* Zr3PoCl7 (P1): r2SCAN+rVV10 shifted to the HSE06 gap computed onset above band gap 0.04 eV, onset of direct absorption at 10 per μm 2.57 eV, direct absorption at 589 nm 4.8 per μm, efficiency of an ideal solar cell 0.5 μm thick by direct absorption 25.4 %